DFT results

When Zn3WN4 (space group #121) is calculated with DFT-PBEsol, the lowest zone-center optical phonon frequency (negative if imaginary) is 141.0 cm⁻¹, the mean high-frequency relative permittivity is 7.171, the n_avg (long-wavelength limit, mean over directions) is 2.678 and the optical birefringence (extraordinary minus ordinary) is 0.020. When β-MoB (space group Cmcm) (+3.6% biaxial strain in the (100) plane) is calculated with DFT-r2SCAN, the mean density of states in a window of roughly ±0.2 eV centred on E_F is 0.462 states/eV per atom, the mean carrier speed at the Fermi energy is 5.840 10⁵ m/s, the strain energy is 49.58 meV per atom and the mean biaxial stress (tension positive) is 20.35 GPa. When Ti2Pt2Ni2InAl (space group P-4m2) is calculated with DFT-HSE06, the lowest zone-center optical phonon frequency (negative if imaginary) is 51.67 cm⁻¹. When Rb2PdF5 (space group #123) is calculated with r2SCAN+SOC, the mean density of states in a window of roughly ±0.2 eV centred on E_F is 0.068 states/eV per atom. We ran DFT-HSE06 on α-germanium telluride and found that its theoretical lowest direct bandgap is 1.102 eV. We ran DFT (LDA) on BaAu2Si2 (space group Fmmm) and found that its theoretical band-gap energy is 0.0 eV. We ran r2SCAN+D3(BJ) on OsOCl2 (space group Immm) and found that its average volume per atom is 18 Å^3/atom. When In2Ga2NSb3 (space group P3m1) (+2.4% shear strain between [11-20] and [0001]) is calculated with DFT-r2SCAN, the lowest zone-center optical phonon frequency (negative if imaginary) is 28.54 cm⁻¹. When TiFe3Al2 (space group #123) is calculated with WC, the magnetization M is 0.2 μ_B/atom. We ran r2SCAN+D3(BJ)-ATM on trigonal silver fulminate (AgNCO) and found that its lowest zone-center optical phonon frequency (negative if imaginary) is 22.22 cm⁻¹, its mean high-frequency relative permittivity is 3.588, its n_avg (long-wavelength limit, mean over directions) is 1.894 and its optical birefringence (extraordinary minus ordinary) is 0.370. When Sr4SnTe5 (space group #139) is calculated with SCAN+rVV10 (remark: doubtful: it includes the strain energy of another functional's geometry), the formation energy is -1.6 eV per atom. We ran PET-OMat-S (machine-learned potential) on w-boron nitride (under uniaxial strain of -4.5% in the [11-20] direction) and found that its strain energy is 36.04 meV per atom and its σ_uniaxial (tensile > 0) is -45.20 GPa. When Pd3Cu5 (space group #65) (under uniaxial strain of +2.4% in the [001] direction) is calculated with DFT-HSE06 (remark: doubtful: it relaxed to a cell whose proportions differ from the given one's by over 8%), the mean density of states in a window of roughly ±0.2 eV centred on E_F is 0.227 states/eV per atom, the strain energy is -1.802 meV per atom and the σ_uniaxial (tensile > 0) is -1.222 GPa. When Cs2PoCl6 (space group #225) is calculated with DFT-r2SCAN, the harmonic mean of the directional hole effective masses is 2.441 m0 and the max. Γ phonon freq. (computed cell) is 285.2 cm⁻¹. We ran DFT-HSE06 on Al3InSe4 (space group #221) (under uniaxial strain of +0.8% in the [110] direction) and found that its lowest zone-center optical phonon frequency (negative if imaginary) is 51.20 cm⁻¹. We ran WC on HfWGeSi3 (space group #99) and found that its mean density of states in a window of roughly ±0.2 eV centred on E_F is 0.274 states/eV per atom.